First-principles data

When tetragonal Ag3Au4Sn (space group No. 139) is calculated with DFT (r2SCAN), the 4d-projected local density of states at the Fermi level per eV per silver atom is 0.040, the 5d-projected local density of states at the Fermi level per eV per gold atom is 0.071, the 5s-projected local density of states at the Fermi level per eV per tin atom is 0.081 and the 5p-projected local density of states at the Fermi level per eV per tin atom is 0.48.
When monoclinic KTl2VF6 (space group No. 14) is calculated with hybrid DFT (HSE06), the magnitude of the largest V magnetic moment within atomic spheres is 1.54 Bohr magnetons.
When monoclinic Y6P3TeSe2 (space group No. 12) is calculated with DFT (r2SCAN), the plasma frequency ω_p is 3.88 eV, the rms electron group velocity at E_F is 6.34 ×10⁵ m/s, the ρ_0 × λ is 21.8 ×10⁻¹⁶ Ω m², the minimum plasma energy ħω_p is 3.02 eV, the maximum plasma frequency is 4.35 eV and the resistivity–mean free path product along the best axis is 18.0 ×10⁻¹⁶ Ω m².
We ran hybrid DFT (HSE06) on hexagonal KGaSi (space group No. 187) and found that its calculated VBM–CBM gap is 0.53 eV.
We ran DFT (r2SCAN) on tetragonal Sc2Ni6C (space group No. 123) and found that its resistivity–mean free path product along the worst axis is 28.0 ×10⁻¹⁶ Ω m².
When rhombohedral SrAg4Sb2 (space group No. 166) is calculated with DFT (r2SCAN), the L* is 76, the redness (a*) is 0.00, the CIE b* is 3 and the CIELAB chroma C* is 3.
We ran DFT (r2SCAN) on orthorhombic Pd8Zn2As (space group No. 71) and found that its EFG tensor eigenvalue V_zz for Zn is -1.08 ×10²¹ V/m², its (V_xx − V_yy)/V_zz at the Zn site is 0.28, its absolute value of the nuclear quadrupole coupling constant of zinc is 3.20 MHz, its highest nuclear quadrupole resonance frequency of zinc is 0.946 MHz, its EFG tensor eigenvalue V_zz for As is 10.3 ×10²¹ V/m² and its (V_xx − V_yy)/V_zz at the As site is 0.48.
When monoclinic Rb3BAs2 (space group No. 15) is calculated with r2SCAN+rVV10, the B/G is 2.20, the longitudinal speed of sound is 2.94 km/s, the transverse sound velocity is 1.57 km/s, the mean sound speed is 1.75 km/s, the characteristic Debye temperature Θ is 161 K and the minimum phonon thermal conductivity is 0.32 W/(m K).
We ran r2SCAN+rVV10 on Nd2(C3H2O6)3·6H2O (space group R32) and found that its formation energy from the elements is -1.36 eV per atom.
When YPt2Al3 (space group C2/m) is calculated with DFT (r2SCAN), the Y 4d electron count per atom (filled states) is 1.9, the occupied Y 4d band center relative to the Fermi level is -2.52 eV, the Pt 5d electron count per atom (filled states) is 9.0, the occupied Pt 5d band center relative to the Fermi level is -4.10 eV, the Al 3p electron count per atom (filled states) is 2.2 and the occupied Al 3p band center relative to the Fermi level is -3.73 eV.
When orthorhombic Li2Mg3F8 (space group No. 64) is calculated with DFT (r2SCAN), the a-axis electron effective mass is 0.60 m_e, the m_e* along c is 0.61 m_e and the m_e*[010] is 0.61 m_e.
We ran r2SCAN+rVV10 on monoclinic C12H12CoN8 (space group No. 14) and found that its average volume per atom is 9.1 A^3/atom.